Calculated properties

[HSEsol] triclinic Ag3Cl16I2K3Os3 in P1, pair in the middle configuration: theoretical widest DOS gap near the Fermi level E_F = 1.443 eV, theoretical energy gap between occupied and unoccupied states = 1.132 eV, net spin magnetic moment per cell = 6 μB, maximum local spin moment = 1.333 μB
[r2SCAN] tetragonal AgAs4Ca2Pd3 in P-4m2, point defect As_Ag⁰, supercell size: 40 atoms: average nearest-neighbor outward relaxation at the defect site = 0.069 Å, greatest distance moved by any host atom = 0.288 Å